Relaxed structures from a DFT study of these cases:
- an In dangling bond (backed by two P and one O) with added F near the interface of Al2O3 on In-terminated InP(001)
- an In dangling bond (backed by two P and one O) near the interface of Al2O3 on In-terminated InP(001)

They can include metastable forms and reference structures, such as a clean host or a free molecule. Learned potentials proposed many of the starting structures, and made any amorphous part.

A periodic cell (Al58FH2In56O98P48, charge +1), relaxed in r2SCAN:
263
Lattice="11.8136 0 0 0 11.8136 0 0.3338 0.4991 31.6408" pbc="T T T"
In 0.524 0.147 0.049
In 8.998 3.046 0.115
In 11.533 6.29 0.137
O 7.904 10.867 0.091
In 2.772 3.322 0.173
In 6.076 0.056 0.401
In 8.94 9.243 0.864
In 2.957 9.097 0.992
P 4.535 4.765 1.524
P 7.426 1.786 1.685
P 10.308 4.646 1.664
P 7.339 7.5 1.742
P 1.563 1.744 1.788
P 1.375 7.413 1.826
P 10.657 10.792 1.835
P 4.574 10.655 2.025
In 5.912 3.292 3.11
In 8.982 0.317 3.175
In 11.834 3.205 3.154
In 3.098 6.092 3.186
In 8.89 6.113 3.203
In 3.006 0.378 3.333
In 6.013 9.008 3.335
In 0.059 9.117 3.274
P 1.567 4.636 4.649
P 4.562 1.805 4.731
P 10.388 1.784 4.733
P 7.439 4.644 4.688
P 10.389 7.59 4.7
P 1.558 10.619 4.718
P 7.528 10.586 4.673
P 4.457 7.603 4.76
In 6.031 0.256 6.145
In 0.116 6.128 6.128
In 6.031 6.14 6.148
In 11.854 0.255 6.171
In 2.992 3.198 6.178
In 8.918 3.223 6.208
In 8.956 9.099 6.178
In 3.047 9.209 6.158
P 4.556 4.632 7.626
P 1.546 7.717 7.577
P 1.538 1.713 7.675
P 7.468 1.717 7.687
P 10.435 4.695 7.67
P 7.46 7.638 7.668
P 4.544 10.619 7.668
P 10.417 10.563 7.678
In 3.431 6.546 8.736
In 3.025 0.244 9.147
In 8.913 0.2 9.148
In 11.743 3.054 9.125
In 8.952 6.17 9.142
In 6.007 3.191 9.176
In 11.889 9.098 9.171
In 6.032 9.16 9.152
F 1.794 5.617 9.956
P 4.498 1.726 10.627
P 7.478 4.691 10.623
P 1.521 10.6 10.629
P 10.342 1.638 10.684
P 10.43 7.599 10.663
P 4.571 7.665 10.653
P 7.468 10.576 10.668
P 1.167 4.404 10.95
In 5.976 0.251 12.117
In 8.898 3.188 12.117
In 6.023 6.137 12.142
In 2.939 9.056 12.057
In 8.925 9.068 12.129
In 11.85 0.198 12.18
In 3.061 3.151 12.167
In 11.681 6.138 12.363
P 4.442 10.531 13.467
P 1.469 1.778 13.606
P 7.433 1.751 13.591
P 4.496 4.678 13.592
P 1.503 7.627 13.635
P 10.343 10.539 13.642
P 7.493 7.589 13.655
P 10.277 4.588 13.76
In 3.015 12.047 14.917
In 5.981 9.18 14.971
In 8.905 0.292 15.092
In 5.926 3.172 15.101
In 2.989 6.115 15.072
In 11.822 3.173 15.243
In 11.755 9.02 15.157
In 8.872 6.075 15.263
P 4.598 7.594 16.436
P 1.399 10.736 16.378
P 4.615 1.457 16.452
P 7.267 10.762 16.478
P 1.557 4.696 16.61
P 10.386 1.623 16.7
P 7.366 4.561 16.701
P 10.473 7.441 16.766
In 2.964 9.121 17.462
In 8.807 9.121 17.57
In 3.03 2.92 17.672
In 6.274 6.447 17.994
In 0.323 0.4 18.217
In 8.821 2.983 18.207
O 1.469 7.955 18.35
In 6.019 0.339 18.48
In 0.468 6.16 18.491
O 7.269 8.117 18.611
O 1.479 2.02 18.783
O 7.752 1.39 19.153
O 4.419 3.305 19.156
H 9.604 4.084 19.284
O 2.631 10.155 19.305
O 8.58 10.25 19.371
O 4.271 0.674 19.75
O 3.33 5.976 19.663
Al 1.269 8.996 19.744
O 5.59 10.246 19.806
O 0.661 4.582 19.917
Al 7.099 9.299 19.936
Al 4.552 4.809 20.005
O 6.026 5.817 19.982
O 11.367 9.328 19.972
O 11.515 11.771 20.134
Al 1.074 2.902 20.246
Al 10.06 10.659 20.341
Al 3.93 10.84 20.327
O 11.691 6.933 20.623
Al 4.333 2.216 20.752
Al 7.912 1.404 20.969
O 11.354 2.458 20.996
O 6.201 2.16 21.126
Al 3.032 6.79 21.144
O 2.221 8.314 21.087
O 2.551 2.915 21.226
O 9.479 0.443 21.343
Al 0.39 5.481 21.406
O 7.104 8.232 21.393
Al 10.914 8.327 21.493
O 4.701 3.999 21.589
Al 6.148 6.709 21.552
O 9.522 9.539 21.612
O 8.477 3.051 21.694
Al 11.321 0.802 21.828
O 3.138 10.625 21.984
Al 10.203 3.248 22.131
Al 6.639 3.662 22.127
O 2.057 5.631 22.133
O 4.482 6.891 22.14
O 7.246 11.932 22.139
O 4.22 1.145 22.341
O 10.865 4.876 22.402
O 1.197 0.89 22.551
Al 3.012 4.057 22.593
O 6.861 5.427 22.558
O 9.812 7.374 22.625
Al 2.113 9.235 22.619
Al 8.421 8.561 22.686
O 0.293 9.052 22.664
Al 5.894 1.049 22.817
Al 8.893 11.508 23.021
Al 2.803 12.102 23.005
O 10.788 11.458 23.228
O 10.921 2.271 23.43
O 6.428 2.662 23.575
Al 10.182 6.013 23.651
O 1.555 3.709 23.761
O 2.832 8.085 23.785
O 4.093 4.724 23.875
O 8.491 9.973 23.867
Al 0.991 2.022 23.96
Al 3.765 6.543 23.981
O 7.561 7.694 24.024
Al 11.723 10.211 23.976
O 8.746 1.113 24.154
O 1.743 10.324 24.227
Al 7.155 6.009 24.256
O 8.867 5.182 24.446
O 2.739 1.209 24.546
O 6.077 0.42 24.586
O 11.665 6.349 24.587
Al 7.245 1.733 24.811
Al 1.124 5.089 24.868
O 5.271 6.833 24.852
Al 10.225 1.621 25.09
Al 2.357 8.964 25.25
Al 8.128 8.944 25.296
O 12.013 1.418 25.411
Al 4.985 4.512 25.382
O 6.72 4.743 25.421
O 2.56 5.94 25.386
O 10.95 9.55 25.408
O 6.32 9.555 25.582
O 9.4 7.579 25.753
Al 8.453 4.119 25.895
Al 11.32 7.754 25.869
O 10.149 3.305 25.968
Al 5.371 8.153 26.047
Al 3.651 1.366 26.059
O 4.571 2.93 26.129
Al 6.038 11.227 26.053
O 7.757 2.492 26.259
O 0.996 4.262 26.449
O 1.202 8.304 26.382
O 3.692 8.735 26.359
O 9.685 0.455 26.48
O 4.525 11.785 26.747
O 8.551 9.713 26.902
Al 10.228 10.51 26.88
Al 0.717 0.959 26.99
O 4.465 5.298 27
Al 2.585 5.066 27.137
Al 11.365 3.573 27.232
O 11.06 6.516 27.187
Al 9.295 6.63 27.234
O 6.535 7.442 27.237
O 12.032 11.157 27.228
O 2.356 1.419 27.306
O 8.614 5.034 27.436
O 6.899 12.073 27.4
Al 8.386 1.277 27.587
Al 2.567 8.066 27.743
Al 4.787 3.622 27.89
O 11.511 1.981 28.043
O 1.901 6.404 28.105
Al 5.529 6.308 28.252
Al 7.637 8.844 28.257
O 3.043 3.773 28.369
O 10.785 9.415 28.413
Al 12.059 6.116 28.542
O 4.131 7.526 28.533
Al 5.356 12.141 28.524
O 4.864 2.052 28.622
O 6.133 4.609 28.64
O 6.071 9.677 28.624
O 8.822 7.461 28.66
O 8.551 2.663 28.77
O 11.636 4.416 28.813
Al 0.388 10.35 28.761
Al 3.045 1.9 28.93
Al 7.863 4.243 28.9
O 1.978 9.505 28.852
O 9.198 12.106 29.02
O 3.662 11.93 29.336
Al 10.642 1.208 29.41
Al 5.151 8.541 29.559
Al 10.001 8.386 29.67
O 11.457 7.1 29.791
O 8.459 9.527 29.777
O 6.107 7.084 29.916
O 11.786 11.7 29.889
Al 3 10.486 29.965
Al 8.027 11.199 29.978
O 6.429 12.016 30.005
O 1.737 2.151 30.149
Al 0.559 3.489 30.156
O 8.121 4.835 30.602
O 10.913 2.468 30.722
O 4.155 9.359 30.708
H 4.321 3.014 30.856
O 1.28 4.748 31.166
O 10.392 8.441 31.423
O 2.108 10.833 31.435
In 6.808 6.219 31.624

A periodic cell (Al58FH2In56O98P48, charge +1), relaxed in r2SCAN:
263
Lattice="11.8136 0 0 0 11.8136 0 0.3338 0.4991 31.6408" pbc="T T T"
In 0.508 0.132 0.051
In 8.964 3.012 0.086
In 11.502 6.26 0.139
O 7.867 10.842 0.099
In 2.744 3.273 0.171
In 6.039 0.034 0.399
In 8.905 9.216 0.862
In 2.921 9.057 0.973
P 4.506 4.753 1.496
P 7.399 1.764 1.672
P 10.259 4.613 1.655
P 1.54 1.707 1.805
P 1.337 7.39 1.824
P 7.301 7.476 1.763
P 10.63 10.764 1.828
P 4.532 10.616 2.013
In 11.791 3.179 3.139
In 5.861 3.264 3.069
In 8.948 0.289 3.164
In 3.051 6.041 3.16
In 8.864 6.083 3.207
In 5.968 9.001 3.336
In 11.84 9.095 3.279
In 2.959 0.305 3.352
P 1.503 4.631 4.627
P 4.553 1.754 4.686
P 10.352 1.758 4.712
P 7.386 4.581 4.712
P 10.349 7.57 4.702
P 7.493 10.563 4.675
P 4.372 7.576 4.775
P 1.538 10.54 4.759
In 6.232 6.399 5.955
In 2.92 3.11 6.061
In 6.009 0.238 6.162
In 11.813 0.221 6.156
In 8.935 3.196 6.239
In 0.078 6.133 6.156
In 8.946 9.106 6.189
In 2.998 9.148 6.286
P 1.481 1.662 7.631
P 7.484 1.684 7.681
P 10.422 4.684 7.673
P 1.488 7.654 7.674
P 7.454 7.652 7.733
P 4.519 10.621 7.684
P 10.383 10.568 7.681
P 4.153 4.354 7.992
F 3.203 3.402 8.979
In 8.951 0.229 9.191
In 3.018 0.275 9.17
In 6.111 3.13 9.246
In 11.895 3.195 9.165
In 8.98 6.153 9.175
In 2.932 6.297 9.246
In 11.851 9.126 9.184
In 5.952 9.155 9.196
P 1.523 10.604 10.636
P 4.534 1.694 10.695
P 10.424 1.717 10.652
P 1.474 4.741 10.69
P 7.497 4.712 10.66
P 4.52 7.648 10.674
P 10.406 7.639 10.671
P 7.469 10.576 10.662
In 3.003 3.231 12.098
In 8.973 3.221 12.13
In 2.969 9.098 12.1
In 11.872 0.238 12.178
In 6.025 0.25 12.162
In 6 6.157 12.17
In 11.844 6.174 12.214
In 8.92 9.091 12.151
P 4.481 10.55 13.506
P 1.514 1.8 13.593
P 7.489 1.782 13.591
P 4.493 4.669 13.593
P 10.362 10.567 13.635
P 10.404 4.658 13.676
P 7.506 7.595 13.662
P 1.527 7.666 13.65
In 3.044 0.269 14.919
In 6.002 9.175 14.998
In 8.936 0.312 15.099
In 5.955 3.191 15.089
In 3.013 6.134 15.065
In 11.856 3.198 15.206
In 8.953 6.087 15.21
In 11.774 9.048 15.153
P 1.427 10.758 16.375
P 4.647 1.484 16.455
P 4.616 7.594 16.457
P 7.293 10.779 16.479
P 1.578 4.713 16.602
P 10.42 1.656 16.687
P 7.432 4.581 16.66
P 10.5 7.461 16.759
In 2.98 9.134 17.461
In 8.827 9.131 17.564
In 3.045 2.937 17.663
In 6.325 6.44 17.979
In 0.341 0.417 18.205
In 8.845 2.994 18.195
O 1.483 7.969 18.351
In 6.036 0.353 18.472
In 0.492 6.169 18.479
O 7.291 8.123 18.607
O 1.499 2.034 18.782
O 7.768 1.406 19.15
O 4.43 3.317 19.155
H 9.604 4.086 19.3
O 2.642 10.168 19.308
O 8.592 10.258 19.37
O 3.329 5.983 19.665
Al 1.28 9.009 19.743
O 4.288 0.684 19.752
O 5.601 10.252 19.804
O 0.668 4.593 19.914
Al 7.11 9.306 19.928
Al 4.56 4.823 19.999
O 6.035 5.828 19.972
O 11.378 9.34 19.975
O 11.522 11.783 20.123
Al 1.085 2.914 20.24
Al 10.07 10.668 20.334
Al 3.944 10.849 20.325
O 11.701 6.945 20.625
Al 4.343 2.23 20.744
Al 7.924 1.416 20.963
O 11.367 2.468 20.998
O 6.211 2.171 21.125
Al 3.037 6.801 21.143
O 2.229 8.327 21.089
O 2.559 2.925 21.225
O 9.49 0.454 21.342
Al 0.397 5.492 21.401
O 7.114 8.241 21.389
Al 6.156 6.719 21.543
Al 10.924 8.337 21.492
O 4.711 4.012 21.586
O 9.532 9.554 21.615
O 8.487 3.061 21.697
Al 11.331 0.807 21.815
O 3.148 10.638 21.987
Al 10.213 3.257 22.128
Al 6.648 3.674 22.123
O 2.063 5.642 22.137
O 4.49 6.9 22.137
O 7.257 11.946 22.137
O 4.229 1.165 22.34
O 10.873 4.885 22.4
O 1.202 0.899 22.549
Al 3.019 4.065 22.588
O 6.869 5.439 22.553
O 9.817 7.385 22.624
Al 2.121 9.248 22.62
Al 8.428 8.571 22.681
O 0.3 9.061 22.666
Al 5.904 1.063 22.808
Al 8.902 11.516 23.015
Al 2.813 12.12 22.997
O 10.797 11.47 23.229
O 10.926 2.286 23.436
O 6.437 2.675 23.574
Al 10.187 6.02 23.644
O 1.561 3.715 23.76
O 2.839 8.093 23.784
O 4.098 4.731 23.873
O 8.495 9.983 23.866
Al 0.99 2.03 23.956
Al 3.77 6.55 23.972
O 7.564 7.704 24.022
Al 11.728 10.219 23.975
O 8.752 1.117 24.158
O 1.745 10.329 24.233
Al 7.159 6.019 24.25
O 8.872 5.192 24.445
O 2.741 1.215 24.544
O 6.079 0.431 24.583
O 11.666 6.355 24.587
Al 7.251 1.741 24.807
O 5.273 6.839 24.849
Al 1.127 5.096 24.863
Al 10.229 1.628 25.088
Al 2.359 8.969 25.248
Al 8.13 8.953 25.291
O 12.016 1.425 25.412
Al 4.988 4.519 25.377
O 6.723 4.753 25.419
O 2.562 5.946 25.384
O 10.952 9.557 25.408
O 6.322 9.564 25.582
O 9.401 7.588 25.753
Al 8.454 4.126 25.889
Al 11.321 7.759 25.865
O 10.148 3.308 25.971
Al 5.372 8.161 26.039
Al 6.039 11.237 26.047
Al 3.651 1.372 26.054
O 4.571 2.937 26.128
O 7.755 2.499 26.259
O 0.997 4.269 26.448
O 1.204 8.308 26.382
O 3.694 8.74 26.359
O 9.687 0.463 26.489
O 4.525 11.793 26.746
O 8.551 9.719 26.902
Al 10.227 10.514 26.876
Al 0.719 0.962 26.988
O 4.464 5.303 26.997
Al 2.585 5.072 27.131
Al 11.367 3.577 27.229
O 11.06 6.522 27.186
Al 9.295 6.635 27.228
O 6.532 7.45 27.237
O 12.03 11.162 27.23
O 2.358 1.425 27.305
O 8.612 5.039 27.433
O 6.898 12.078 27.4
Al 8.382 1.283 27.587
Al 2.567 8.068 27.738
Al 4.784 3.628 27.885
O 11.517 1.986 28.047
O 1.902 6.407 28.104
Al 5.524 6.313 28.245
Al 7.636 8.846 28.252
O 3.042 3.78 28.372
O 10.783 9.415 28.417
Al 12.059 6.121 28.539
O 4.129 7.529 28.532
Al 5.352 12.149 28.517
O 4.861 2.059 28.621
O 6.128 4.615 28.638
O 6.075 9.683 28.63
O 8.818 7.461 28.657
O 8.544 2.669 28.777
O 11.631 4.422 28.813
O 1.979 9.508 28.847
Al 0.389 10.346 28.756
Al 3.044 1.906 28.928
Al 7.856 4.25 28.891
O 9.187 12.11 29.031
O 3.658 11.937 29.336
Al 10.641 1.199 29.403
Al 5.15 8.544 29.554
Al 9.996 8.381 29.669
O 11.467 7.109 29.791
O 8.459 9.526 29.778
O 6.104 7.087 29.913
O 11.783 11.696 29.887
Al 2.998 10.49 29.959
Al 8.013 11.195 29.979
O 6.418 12.02 30.003
O 1.736 2.156 30.153
Al 0.543 3.482 30.152
O 8.109 4.837 30.596
O 10.902 2.458 30.718
O 4.151 9.36 30.703
H 4.317 2.955 30.888
O 1.256 4.727 31.185
O 10.344 8.393 31.433
O 2.097 10.823 31.427
In 6.798 6.215 31.616

A periodic cell (Al58FH2In56O98P48, charge +1), relaxed in r2SCAN:
263
Lattice="11.8136 0 0 0 11.8136 0 0.3338 0.4991 31.6408" pbc="T T T"
In 0.526 0.126 0.05
In 8.993 3.021 0.1
In 11.523 6.268 0.14
O 7.898 10.844 0.098
In 2.771 3.283 0.18
In 6.064 0.027 0.402
In 8.927 9.215 0.87
In 2.939 9.042 0.974
P 4.523 4.748 1.52
P 7.427 1.757 1.671
P 10.303 4.616 1.657
P 1.565 1.702 1.803
P 1.356 7.382 1.841
P 7.328 7.469 1.752
P 10.657 10.759 1.834
P 4.563 10.591 2.001
In 11.835 3.186 3.147
In 5.912 3.265 3.081
In 8.98 0.289 3.166
In 3.08 6.055 3.193
In 8.888 6.078 3.2
In 2.983 0.272 3.324
In 5.987 8.967 3.342
In 0.051 9.096 3.293
P 4.585 1.706 4.654
P 10.39 1.761 4.715
P 1.551 4.615 4.672
P 7.426 4.61 4.682
P 10.373 7.563 4.704
P 7.522 10.544 4.654
P 4.419 7.577 4.78
P 1.558 10.547 4.781
In 6.027 0.192 6.135
In 2.977 3.047 6.068
In 6.052 6.17 6.126
In 11.855 0.252 6.175
In 8.919 3.19 6.193
In 11.877 6.096 6.161
In 8.937 9.075 6.182
In 3.03 9.122 6.269
P 4.785 4.318 7.392
P 7.521 1.623 7.652
P 1.524 1.72 7.684
P 10.375 4.685 7.674
P 7.428 7.642 7.688
P 1.447 7.676 7.671
P 4.511 10.62 7.684
P 10.38 10.584 7.657
F 3.798 5.119 8.497
In 11.839 3.207 9.146
In 8.954 0.202 9.192
In 3.003 0.255 9.169
In 6.115 3.043 9.187
In 8.92 6.175 9.162
In 5.954 9.137 9.161
In 11.797 9.156 9.176
In 2.559 6.582 9.61
P 4.464 1.756 10.639
P 7.43 4.699 10.623
P 1.496 10.609 10.643
P 10.398 1.724 10.655
P 1.387 4.694 10.748
P 10.375 7.638 10.672
P 4.497 7.697 10.722
P 7.428 10.585 10.66
In 5.973 0.297 12.121
In 2.991 3.249 12.123
In 8.921 3.235 12.108
In 8.888 9.103 12.147
In 11.848 0.253 12.182
In 5.967 6.144 12.173
In 2.951 9.159 12.157
In 11.758 6.17 12.269
P 4.468 10.607 13.525
P 1.49 1.814 13.598
P 7.45 1.792 13.579
P 4.466 4.682 13.615
P 10.336 10.576 13.633
P 10.334 4.647 13.703
P 7.475 7.599 13.654
P 1.494 7.672 13.651
In 3.014 0.298 14.946
In 5.986 9.193 14.992
In 8.906 0.324 15.09
In 5.934 3.195 15.1
In 2.979 6.151 15.081
In 11.828 3.206 15.216
In 8.907 6.101 15.23
In 11.743 9.058 15.157
P 1.4 10.767 16.38
P 4.63 1.497 16.472
P 4.598 7.612 16.451
P 7.275 10.789 16.482
P 1.55 4.721 16.612
P 10.393 1.66 16.687
P 7.397 4.589 16.677
P 10.476 7.468 16.764
In 2.96 9.145 17.46
In 8.808 9.142 17.569
In 3.03 2.955 17.675
In 6.292 6.456 17.99
In 0.319 0.428 18.211
In 8.827 3.003 18.203
O 1.471 7.973 18.352
In 6.027 0.357 18.485
In 0.469 6.178 18.495
O 7.272 8.133 18.61
O 1.485 2.038 18.783
O 7.763 1.407 19.155
O 4.425 3.319 19.162
H 9.598 4.099 19.296
O 2.636 10.169 19.311
O 8.585 10.262 19.376
O 3.334 5.985 19.668
Al 1.276 9.012 19.748
O 4.278 0.685 19.755
O 5.596 10.258 19.812
O 0.667 4.594 19.919
Al 7.104 9.311 19.939
Al 4.56 4.823 20.009
O 6.034 5.828 19.98
O 11.374 9.339 19.981
O 11.517 11.784 20.128
Al 1.079 2.914 20.248
Al 10.066 10.668 20.341
Al 3.938 10.85 20.33
O 11.693 6.941 20.625
Al 4.338 2.228 20.752
Al 7.921 1.413 20.97
O 11.361 2.467 21
O 6.208 2.168 21.129
Al 3.036 6.799 21.148
O 2.226 8.323 21.09
O 2.556 2.923 21.228
O 9.486 0.452 21.347
Al 0.394 5.49 21.408
O 7.11 8.24 21.395
Al 10.92 8.336 21.496
O 4.708 4.008 21.592
Al 6.155 6.717 21.553
O 9.527 9.55 21.617
O 8.484 3.058 21.701
Al 11.327 0.809 21.826
O 3.145 10.633 21.989
Al 10.21 3.255 22.135
Al 6.646 3.669 22.13
O 2.062 5.639 22.138
O 4.489 6.895 22.142
O 7.253 11.94 22.139
O 4.226 1.157 22.343
O 10.87 4.883 22.406
O 1.202 0.896 22.551
Al 3.017 4.063 22.594
O 6.867 5.434 22.56
O 9.818 7.382 22.628
Al 2.119 9.241 22.623
Al 8.427 8.567 22.687
O 0.299 9.056 22.668
Al 5.901 1.056 22.814
Al 8.9 11.511 23.02
Al 2.81 12.112 23.003
O 10.795 11.464 23.231
O 10.926 2.277 23.435
O 6.433 2.668 23.579
Al 10.185 6.019 23.653
O 1.56 3.712 23.763
O 2.838 8.087 23.786
O 4.098 4.725 23.879
O 8.496 9.978 23.871
Al 0.995 2.025 23.961
Al 3.772 6.545 23.984
O 7.568 7.697 24.026
Al 11.728 10.214 23.979
O 8.752 1.115 24.158
O 1.746 10.325 24.234
Al 7.156 6.014 24.259
O 8.871 5.186 24.449
O 2.743 1.209 24.548
O 6.081 0.423 24.585
O 11.669 6.351 24.589
Al 7.25 1.735 24.812
Al 1.129 5.092 24.869
O 5.279 6.838 24.851
Al 10.231 1.621 25.091
Al 8.134 8.945 25.297
Al 2.361 8.965 25.251
O 12.018 1.417 25.413
Al 4.992 4.499 25.379
O 6.725 4.743 25.421
O 2.564 5.942 25.388
O 10.955 9.55 25.41
O 6.327 9.555 25.584
O 9.407 7.578 25.755
Al 8.458 4.119 25.894
Al 11.325 7.753 25.871
O 10.153 3.303 25.972
Al 5.376 8.154 26.048
Al 3.656 1.358 26.059
O 4.58 2.919 26.129
Al 6.045 11.227 26.05
O 7.761 2.491 26.262
O 1.208 8.302 26.384
O 3.697 8.736 26.359
O 9.691 0.454 26.484
O 1.002 4.26 26.45
O 4.53 11.778 26.748
O 8.557 9.711 26.904
Al 10.232 10.507 26.88
Al 0.724 0.954 26.989
O 4.471 5.287 26.995
Al 2.592 5.061 27.136
Al 11.372 3.57 27.233
O 11.066 6.512 27.188
Al 9.301 6.626 27.233
O 6.543 7.437 27.235
O 12.035 11.153 27.229
O 2.363 1.411 27.308
O 8.618 5.03 27.437
O 6.905 12.069 27.4
Al 8.391 1.274 27.588
Al 2.573 8.059 27.738
Al 4.792 3.613 27.888
O 11.521 1.977 28.045
O 1.908 6.398 28.105
Al 5.535 6.298 28.244
Al 7.643 8.838 28.256
O 3.05 3.766 28.37
O 10.79 9.407 28.415
Al 12.066 6.111 28.542
O 4.139 7.515 28.523
Al 5.363 12.133 28.523
O 4.87 2.044 28.623
O 6.137 4.6 28.637
O 6.077 9.669 28.625
O 8.827 7.454 28.66
O 8.557 2.658 28.775
O 11.643 4.411 28.817
O 1.984 9.497 28.847
Al 0.395 10.34 28.758
Al 3.053 1.89 28.931
Al 7.866 4.237 28.898
O 9.202 12.1 29.025
O 3.669 11.921 29.339
Al 10.65 1.196 29.407
Al 5.157 8.528 29.551
Al 10.005 8.376 29.671
O 11.473 7.099 29.792
O 8.466 9.519 29.778
O 6.11 7.071 29.912
O 11.792 11.689 29.887
Al 3.005 10.476 29.961
Al 8.033 11.19 29.982
O 6.434 12.006 30.004
O 1.746 2.139 30.152
Al 0.564 3.475 30.156
O 8.12 4.825 30.602
O 10.919 2.453 30.72
O 4.153 9.338 30.698
H 4.33 2.97 30.877
O 1.285 4.722 31.18
O 10.373 8.407 31.429
O 2.107 10.809 31.431
In 6.805 6.206 31.621
